Computed values

KSi (potassium silicide) [I41/acd], (112) surface
functional: r2SCAN+rVV10
semilocal IP: 2.46 eV
electron affinity at the semilocal level: 0.95 eV

CsTbTeI2(101) surface [Pnma], against: Si
functional: r2SCAN+rVV10
remark: 4f levels left out
semilocal IP: 5.36 eV
electron affinity at the semilocal level: 3.04 eV

CdPdSn2O7(101) surface [Cmcm]
functional: r2SCAN+rVV10
remark: the crystal distorts in a learned potential
semilocal IP: 7.07 eV
electron affinity at the semilocal level: 5.59 eV

K2Ba2MgHf2O5F6(001) surface [P4/nmm], against: CdTe
functional: r2SCAN+rVV10
semilocal IP: 4.07 eV
electron affinity at the semilocal level: -0.12 eV

LiBiF6 (lithium hexafluorobismuthate) [P-1], (001) surface
functional: r2SCAN+rVV10
semilocal IP: 11.10 eV
electron affinity at the semilocal level: 8.43 eV

Cs4Ca3As2S2(100) surface [Cccm]
functional: r2SCAN+rVV10
semilocal IP: 2.58 eV
electron affinity at the semilocal level: 0.21 eV

ordered Cs0.5Rb0.5Si(100) surface [C2/c]
functional: r2SCAN+rVV10
semilocal IP: 2.24 eV
electron affinity at the semilocal level: 0.65 eV

Rb4BaLa2ThO8(001) surface [Cmce]
functional: r2SCAN meta-GGA
semilocal IP: 1.48 eV
electron affinity at the semilocal level: -2.27 eV

PbSn9O20 [P2/m], (301) surface
functional: r2SCAN+rVV10
semilocal IP: 8.12 eV
electron affinity at the semilocal level: 6.73 eV

ordered K2Se0.5S0.5(101) surface [P4/mmm]
functional: r2SCAN meta-GGA
semilocal IP: 3.45 eV
electron affinity at the semilocal level: 0.84 eV

TlAsO3(0001) surface [R-3]
functional: r2SCAN+rVV10
semilocal IP: 4.94 eV
electron affinity at the semilocal level: 2.36 eV

Rb2LiAlAs2(010) surface [Ibam]
functional: r2SCAN+rVV10
semilocal IP: 1.71 eV
electron affinity at the semilocal level: -0.50 eV

CsIrAs2Se6 [C2/m], (110) surface, atoms: as cut
functional: r2SCAN+rVV10
semilocal IP: 3.63 eV
electron affinity at the semilocal level: 3.11 eV

ScRhO3(111) surface [Ibca], against: GaN
functional: r2SCAN meta-GGA
semilocal IP: 5.36 eV
electron affinity at the semilocal level: 4.50 eV

MgSc2O4 [Fd-3m], (100) surface
functional: r2SCAN+rVV10
semilocal IP: 6.09 eV
electron affinity at the semilocal level: 1.65 eV

Na2VCl6(0001) surface [R-3]
functional: r2SCAN+rVV10
semilocal IP: 7.16 eV
electron affinity at the semilocal level: 6.61 eV